Calculated properties

NaZnP in P63/mmc, No. 194, Al_Zn defect, 1/8 substitution
functional: HSE06
computed HOMO-LUMO energy gap ΔEHL: 0.000 eV

Cs2Ge3Te5 in C2/m, No. 12, Ba_Cs defect, 1/6 substitution
functional: HSE06
computed HOMO-LUMO energy gap ΔEHL: 0.000 eV